First-principles data

r2SCAN meta-GGA predicts that Mg diffusion along the Σ5(310)[001] symmetric tilt GB in bcc Mo (remark: this method missed its lab check) has an energy of the substitutional Mg above the most stable state of Mg there of 0.00 eV, an energy of the pair of substitutional Mg and a vacancy on Mo sites above the most stable state of Mg there of 1.23 eV and an energy of the Mg interstitial or interstitialcy above the most stable state of Mg there of 1.98 eV.